DFT results

formula & symmetry & case & theory & remark & result \\
\hline
Li2Si & R-3m & neutral Si-on-Li antisite (11-fold site), 24-atom cell & PBEsol & - & mean outward shift of the defect site's first shell of neighbours -0.016 Å; largest shift of a host atom 0.344 Å \\
monoclinic PtHfS4 & No. 10 & 2D sheet, 1 layer & HSE06 & doubtful: the cell's symmetry or starting geometry may have kept it from a lower structure & calculated smallest direct gap 2.071 eV \\